First-principles data

[PBEsol at r²SCAN's lattice] wurtzite gallium(III) nitride in P6₃mc, complex formed by B at the Ga position and P at the N position, Cs-symmetric defect, net charge 0: average B–N bond length over 3 bonds to the defect B = 1.635 Å